Computed values

compound	system	functional	remark	result
V_O in amorphous In-Ga-Sn-O (In:Ga:Sn = 4:1:1 at. ratio)	E_F − E_CBM = 0, Δμ = 0 with respect to ½O₂	r2SCAN	a learned potential made the glass; not checked against measurements; some of its traps are shallow in r2SCAN, and may ionise in a larger cell	σ of the defect formation energy E^f over all sampled sites for q = 0 0.48 eV
H_O in a-InYO (In:Y = 5:1)	E_F − E_CBM = 0, vs. ½O₂ and ½H₂	HISS	a learned potential made the glass; not checked against measurements; some of its traps are shallow in r2SCAN, and may ionise in a larger cell	σ of the defect formation energy E^f over all sampled sites for q = -1 0.40 eV
an O vacancy holding one H in amorphous In-Sc oxide (In:Sc = 5:1)	Fermi level at the conduction band minimum, against ½O2 and ½H2	HSE06	a learned potential made the glass; not checked against measurements	σ of the defect formation energy E^f over all sampled sites for q = +1 0.25 eV
fluorine substituting for oxygen in amorphous indium gallium zinc oxide (In:Ga:Zn = 1:1:2)	E_F − E_CBM = 0, vs. ½F₂ and ½O₂	r2SCAN	a learned potential made the glass; not checked against measurements	σ of the defect formation energy E^f over all sampled sites for q = +1 0.29 eV
H interstitial in 3:1:2 (In:Al:Zn) amorphous In-Al-Zn oxide	E_F − E_CBM = 0, Δμ = 0 with respect to ½H₂	DD-PBE0	a learned potential made the glass; not checked against measurements	σ of the defect formation energy E^f over all sampled sites for q = +1 0.27 eV; intersite standard deviation of the energy of formation at charge -1 (hydride centres only at charge -1) 0.25 eV